1. P on Si's site with added H near the interface of HfO2/SiO2 on Si(001), 7.2 Å beneath the top (001) surface of Si in contact with SiO₂, interface 1: TASK (remark: one site in one model; the passivant doesn't stay bonded at the defect; the same calculation in HSE06 missed its lab check) transition level above valence band of Si (+2/0) 0.09 eV
2. O vacancy near an interface of the Hf₀.₅Zr₀.₅O₂/SiO₂/Si(001) stack, lower Si(001) face, interface 4 with a-SiO₂, site 1.3 Å into the SiO₂, bonded to 2 Si: TASK (remark: one site in one model; one charge is only metastable; the same calculation in HSE06 missed its lab check) transition level above valence band of Si (+2/+1) -0.12 eV, transition level above valence band of Si (+2/0) -0.71 eV, transition level above valence band of Si (+1/0) -1.29 eV
3. Si vacancy near the Si₃N₄/Si(001) interface, 3.8 Å from interface 1 on the Si side: HISS (remark: one site in one model; a metastable level in HSE06; the defect moves or rebonds away from this site; includes a wider rearrangement of the stack; the carrier is trapped on other atoms nearby; the same calculation in HSE06 missed its lab check) transition level above valence band of Si (+1/0) 0.04 eV
4. O vacancy with added F near the SiO₂/Si(001) interface (model 3), d_int = 1.8 Å (in a-SiO₂, from interface #1): TASK (remark: one site in one model; its depth differs with its charge; the same calculation in HSE06 missed its lab check) transition level above valence band of Si (+1/0) 0.47 eV, transition level above valence band of Si (0/-1) 0.90 eV
5. an O vacancy with added 2 H near the interface of Si4O5N2 on Si(001), 4.7 Å into the amorphous Si4O5N2 from interface 1: TASK (remark: one site in one model; one charge is only metastable; the passivant doesn't stay bonded at the defect; its depth differs with its charge; the same calculation in HSE06 missed its lab check) transition level above valence band of Si (+1/0) -5.00 eV
6. V_Si with 2 H atoms added, near the interface of Si₂N₂O on Si(001), 3.5 Å from interface 1 on the Si side: TASK (remark: one site in one model; one charge is only metastable; the same calculation in HSE06 missed its lab check) transition level above valence band of Si (-1/-2) 1.25 eV
7. Si dangling bond (Si_3≡Si•) with added S near the HfO₂/Si(001) interface, 0.6 Å beneath the top (001) surface of Si in contact with HfO₂, interface 1: r2SCAN (remark: one site in one model; one charge is only metastable; a lower structure may be missing; the passivant also bonds to other atoms; the defect moves or rebonds away from this site; a nearby site is lower; a lower state of another sort isn't counted; its depth differs with its charge; the same calculation in HSE06 missed its lab check) transition level above valence band of Si (0/-1) 0.98 eV
8. interstitial hydrogen near the interfaces of a ZrO₂/SiO₂ bilayer dielectric on Si(001), first SiO₂/ZrO₂ interface (no. 2), 2.4 Å into the amorphous ZrO₂, 1 O bonding in the +1 charge state, 2 Zr bonding in the -1 charge state: TASK (remark: one site in one model; not converged with the cell's size; the same calculation in HSE06 missed its lab check) transition level above valence band of Si (+1/-1) 0.33 eV